crystal, case, theory, remark, thermochemical reaction threshold ΔE(0 K) [eV]
the gas-phase dissociative electron attachment e⁻ + Ga(O)H → GaH⁻ + O, -, B2GP-PLYP-D3(BJ)//ωB97X-D3(BJ), not checked against measurements, 4.38
gas-phase dissociative electron attachment e⁻ + Hmmp → mmp⁻ + H, "parent molecule: 1-methoxy-2-methyl-2-propanol, mmp: 1-methoxy-2-methyl-2-propoxyl radical", B2GP-PLYP-D3(BJ)//ωB97X-D3(BJ), not checked against measurements, 2.49
dissociative electron capture by gaseous CFCl2 to give CCl2⁻ and atomic fluorine, -, PBE0-D3(BJ)//ωB97X-D3(BJ), not checked against measurements, 2.66
gas-phase ion-pair formation e⁻ + TiF4(NMe3) → TiF3(NMe3)⁺ + F⁻ + e⁻, -, PBE0-D3(BJ)//ωB97X-D3(BJ), not checked against measurements, 8.67
gas-phase dissociative electron attachment e⁻ + SiMe2(NHMe) → SiMe2⁻ + NHMe, -, B2GP-PLYP-D3(BJ)//ωB97X-D3(BJ), not checked against measurements, 2.79
the gas-phase dissociative ionization e⁻ + WOF → WF⁺ + O + 2 e⁻, -, ωB97M-V//ωB97X-D3(BJ), not checked against measurements, 15.60
the gas-phase dissociative ionization e⁻ + Al(SiH3)Cl → Al(SiH3) + Cl⁺ + 2 e⁻, -, ωB97M-V//ωB97X-D3(BJ), not checked against measurements, 16.69
gas-phase dissociative electron attachment e⁻ + isoprene → CH3CCH2⁻ + C2H3, "parent molecule: 2-methyl-1,3-butadiene", B2GP-PLYP-D3(BJ)//ωB97X-D3(BJ), not checked against measurements, 4.21
gas-phase dissociative ionization e⁻ + thd → (CH3)3CCCHC(O)C(CH3)3⁺ + O + 2 e⁻, "parent molecule: the neutral radical of the 2,2,6,6-tetramethyl-3,5-heptanedionato ligand", r2SCAN-D4//ωB97X-D3(BJ), not checked against measurements, 12.24
gas-phase dissociative ionization e⁻ + WO2Me2 → WO2Me + CH3⁺ + 2 e⁻, -, PBE0-D3(BJ)//ωB97X-D3(BJ), not checked against measurements, 13.51
dissociative electron capture by B(GeH3)Cl2 in the gas phase giving BCl2 + GeH3⁻, -, PBE0-D3(BJ)//ωB97X-D3(BJ), not checked against measurements, 1.80
the gas-phase ion-pair formation e⁻ + MoO(acac)2 → MoO(acac)⁺ + acac⁻ + e⁻, acac: acetylacetonato, r2SCAN-D4//ωB97X-D3(BJ), not checked against measurements, 7.84
gas-phase dissociative ionization e⁻ + P(OEt) → P⁺ + OEt + 2 e⁻, -, PBE0-D3(BJ)//ωB97X-D3(BJ), not checked against measurements; a structure keeps a stray imaginary mode, 13.73
Br⁻ production by DEA to gas-phase AlOBr with AlO as the neutral fragment, -, ωB97M-V//ωB97X-D3(BJ), not checked against measurements, 0.40
the gas-phase dissociative ionization e⁻ + SbMe2(NCO) → SbMe(NCO)⁺ + CH3 + 2 e⁻, -, B2GP-PLYP-D3(BJ)//ωB97X-D3(BJ), not checked against measurements, 10.20
appearance of I⁺ from gaseous GeHI under electron impact (co-products: GeH + 2 e⁻), -, r2SCAN-D4//ωB97X-D3(BJ), not checked against measurements, 13.26